First-principles data

As4BeCdSn2 (space group I-4), (100) face, 14.5 Å thick film
functional: HSE06 hybrid DFT
E_vac − E_CBM: 3.69 eV

CaHfS3 (space group Pnma), (100) face, 10.4 Å thick film
functional: HSEsol
E_vac − E_CBM: 4.12 eV

S5SeSr6 (space group C2/m), (010) face, 6.4 Å thick film
functional: DFT (PBEsol)
E_vac − E_CBM: 2.40 eV

Pb2SeSn2Te3 (space group C2/m), (010) face, 4.4 Å thick film
functional: HSE06 hybrid DFT
E_vac − E_CBM: 3.44 eV

Ba2SeTe (space group Pmmn), (010) surface, 13.5 Å film
functional: DFT-LDA
E_vac − E_CBM: 2.17 eV

AgAlTe2, (010) film, about 9 Å thick ({110} on the underlying cubic axes), with S for the outermost Te
functional: r2SCAN meta-GGA
E_vac − E_CBM: 4.13 eV

Ag2GeHgS2Te2 (space group Fmm2), (110) face, 6.0 Å thick film
functional: DFT-LDA
E_vac − E_CBM: 4.42 eV

CdF4Ni (space group Cmmm), (010) face, 10.4 Å thick film
functional: LDA+U
E_vac − E_CBM: 5.46 eV

Cs2F4O2Os (space group C2/m), (010) face, 9.5 Å thick film
functional: DFT (PBEsol)
E_vac − E_CBM: 4.19 eV

S2SeTeW2 (space group Cm), 2D slab, number of layers: 1
functional: MS-B86bl
remark: doubtful
E_vac − E_CBM: 3.76 eV

LuO3Y (space group R-3), (0001) face, 19.8 Å thick film
functional: DFT (PBEsol)
E_vac − E_CBM: 1.09 eV

MgO5Si2 (space group Cmcm), (001) face, 14.4 Å thick film
functional: HSE06 hybrid DFT
E_vac − E_CBM: 3.18 eV

F8MgSrZn2 (space group Cmmm), (010) face, 10.6 Å thick film
functional: DFT (PBEsol)
E_vac − E_CBM: 3.18 eV

Ge6Se8Sn, 2D slab
functional: BEEF-vdW
E_vac − E_CBM: 4.91 eV

CsSbSn (space group P6_3mc), (11-20) face, 4.5 Å thick film
functional: r2SCAN meta-GGA
E_vac − E_CBM: 1.91 eV

Mo2SSe2Te (space group Cm), sheet, 2 layers
functional: MGGAC
remark: doubtful
E_vac − E_CBM: 4.60 eV

NiO2 (space group P6_3mc), 2D slab, 2L
functional: rev-vdW-DF2
E_vac − E_CBM: 7.28 eV

ClIPb (space group P3m1), 2D slab, number of layers: 1
functional: rev-vdW-DF2
remark: doubtful
E_vac − E_CBM: 3.94 eV

Ba2Si (space group Pnma), (010) face, 13.2 Å thick film
functional: TASK
E_vac − E_CBM: 0.75 eV

As2PtRb2 (space group Cmcm), (100) face, 13.2 Å thick film
functional: HLE16
E_vac − E_CBM: 2.05 eV

rhombohedral perovskite BaCeO3, (11-20) face, 12.5 Å thick film
functional: DFT (PBEsol)
E_vac − E_CBM: 2.94 eV

KPSe5Ti (space group C2/m), (001) face, 13.1 Å thick film
functional: DFT-LDA
E_vac − E_CBM: 4.72 eV

Cd2O4Si (space group Fddd), (001) face, 8.9 Å thick film
functional: MS-B86bl
E_vac − E_CBM: 4.92 eV

PbSnTe2 (space group R3m), (11-20) face, 6.6 Å thick film
functional: MS2
E_vac − E_CBM: 3.91 eV

ordered PtS1.5Se0.5, 2D slab
functional: r2SCAN meta-GGA
E_vac − E_CBM: 4.57 eV

FeSbSe (space group P2_1/c), (100) face, 11.3 Å thick film
functional: HISS
E_vac − E_CBM: 4.16 eV

HOSY (space group P2_1/m), (010) face, 9.7 Å thick film
functional: DFT-LDA
E_vac − E_CBM: 2.42 eV

CGeSi2 (space group Fmm2), (110) face, 6.5 Å thick film
functional: HSE06 hybrid DFT
E_vac − E_CBM: 4.49 eV

PbTe4Y2 (space group C2/m), (001) face, 20.4 Å thick film
functional: HSE12+SOC
E_vac − E_CBM: 4.98 eV

As5Ga6P (space group Cm), (010) face, 11.9 Å thick film
functional: HSE06@PBE
E_vac − E_CBM: 3.75 eV

Ag2GaBO4 (space group I-4), (100) surface, 9.7 Å film
functional: r2SCAN meta-GGA
E_vac − E_CBM: 4.45 eV

LaOPZn (space group P4/nmm), (100) face, 12.0 Å thick film
functional: N12-SX
E_vac − E_CBM: 2.10 eV